Calculated properties

clean monoclinic ZrO2(-111) surface, surface Zr atom (bonded to 6 O and H; 0.9 Å below the adsorbate-free surface's top heavy atom) beside intact adsorbed SiH3(NiPr2), coverage 0.75 per nm² | r²SCAN ΔSCF on r²SCAN+rVV10 geometries (remark: its lab check passed, but had no case like this; its calibration, in a metal, may not carry over; less sure for a transition metal in a compound) | Zr 3d5/2 BE (vs. E_vac of the adsorbate-free surface, one-point calibration to experiment) 186.33 eV
wurtzite aluminum nitride, C on the N site next to Ca on the Al site, charge -1, spin 1/2, about C3v symmetry, nucleus: Al with 4 N at 1.87 to 1.89 Å, 4.16 Å from the atom with the most spin, mean of 6 alike | PBEsol on HSE06 geometries | spin density integrated over the atom's Voronoi cell 0.003 electrons